Simulation summary

We ran r²SCAN on rhombohedral ordered Rb0.5Na0.5GeI3 in R3, No. 146 and found that its magnetic moment is 0.00 μB/atom.
When trigonal Mo2Ir6B in P-3m1, No. 164 is calculated with r²SCAN, the formation energy is -0.13 eV/atom.
We ran r²SCAN on rhombohedral Li2Ti2CO2 in R-3m, No. 166 and found that its magnetic moment is 0.00 μB/atom.
We ran r²SCAN on monoclinic RbHClF in Cm, No. 8 and found that its density is 2.33 g/cm³ and its energy above competing phases is 8 meV/atom.
We ran r²SCAN+rVV10 on cubic Sn6SiO8 in F-43m, No. 216 and found that its electron effective mass is 0.48 m_e.
We ran r²SCAN+rVV10 with independent particles and HSE06's gap, at long wavelengths on BaP2 in P21/c and found that its long-wave birefringence by independent particles is 0.434 and its long-wave refractive index by independent particles is 3.06.
When Rb2AgBiBr6 in Fm-3m is calculated with HSE06, the theoretical least direct gap is 3.21 eV.
When La5Mg in Cmmm is calculated with PBEsol with the coupling to phonons, the Sommerfeld coefficient γ is 45.60 mJ/(mol K²).
We ran r²SCAN, from the Fermi surface on Ti4Rh3 in R-3 and found that its mean plasma frequency is 2.85 eV.
We ran r²SCAN, of the electrons alone, at long wavelengths on monoclinic Cs2PoSeS in Cc, No. 9 and found that its refractive index is 2.525 and its birefringence is 1.103.
We ran r²SCAN+rVV10 on AcTe3S in P4/nmm and found that its share of sunlight that a flat surface absorbs is 37 %, its plasmonic quality −ε1/ε2 at 633 nm is 1.68 and its reflectance at 633 nm is 64 %.
We ran r²SCAN on orthorhombic Sr2CdP2 in Pmmn, No. 59 and found that its hole mass in the heaviest direction is 1.58 mₑ, its holes' distance to the next band at their edge is 0.35 eV, its electrons' least distance to the next band, among the states near their edge is 0.50 eV, its holes' least distance to the next band, among the states near their edge is 0.28 eV, its distance from the electrons' edge to the other spin's is 0.00 eV and its distance from the holes' edge to the other spin's is 0.00 eV.
We ran r²SCAN, averaged at 300 K on orthorhombic LiCuO in Cmme, No. 67 and found that its mean hole mass is 0.866 mₑ.
We ran r²SCAN, from the Fermi surface on K3Pd7B2 in R-3m and found that its mean plasma frequency is 3.21 eV.
We ran the Bethe-Salpeter equation (on r²SCAN's bands) on orthorhombic Rb2CuTaS4 in Fddd, No. 70 (gap: HSE06) and found that its binding energy of the lowest singlet exciton by the Bethe-Salpeter equation is 1.055 eV, its height of the first bright exciton above the lowest singlet is 158 meV, its separation of the lowest singlet from the first that isn't dark is 2 meV, its total oscillator strength of the first bright exciton is 0.14 per nm³, its best-polarised oscillator strength of the first bright exciton is 0.4 per nm³ and its height of the lowest singlet exciton above the lowest triplet is 202.6 meV.
When cubic Ta2CrRu in Fm-3m, No. 225 is calculated with PBEsol, the phonon-limited resistivity at 300 K along the best direction is 8.90 μΩ cm, the ratio of the highest to the lowest resistivity by direction is 1.00, the phonon-limited resistivity at 77 K by Ziman's formula is 1.05 μΩ cm, the rise of the phonon-limited resistivity with temperature at 300 K is 0.38 % per K, the Drude lifetime of the electrons at 300 K is 36.1 fs and the plasma energy in PBEsol is 3.90 eV.
When alpha-tin(II) tungstate is calculated with HSE06, the theoretical band gap is 1.93 eV. In experiments on SnWO4 (Pnna), the band gap is 1.7 eV (α, approximate).
We ran r²SCAN on ScPt2Al in Fm-3m and found that its volume is 16.0 Å³/atom.
We ran r²SCAN on Sm2Ge2O7 in P21/c and found that its formation energy is -2.78 eV/atom.
We ran r²SCAN+rVV10 on tetragonal La2GeSe in P4/mmm, No. 123 and found that its volume is 29.3 Å³/atom.
We ran PBEsol on AlB2-type ZrB2 in P6/mmm and found that its phonon-limited resistivity at 300 K along the best direction is 4.50 μΩ cm, its ratio of the highest to the lowest resistivity by direction is 1.26, its phonon-limited resistivity at 77 K by Ziman's formula is 0.22 μΩ cm, its rise of the phonon-limited resistivity with temperature at 300 K is 0.52 % per K, its Drude lifetime of the electrons at 300 K is 51.3 fs and its plasma energy in PBEsol is 4.44 eV.
When tetragonal AcAgBi2 in P4/nmm, No. 129 is calculated with r²SCAN+rVV10, the volume is 30.0 Å³/atom.
We ran r²SCAN on half-Heusler NiZnSb and found that its resistivity at 300 K of a square wire 8 nm wide in r2SCAN is 17.2 μΩ cm.
We ran r²SCAN+rVV10 on trigonal Zn(BrO3)2 in P3, No. 143 and found that its magnetic moment is 0.00 μB/atom.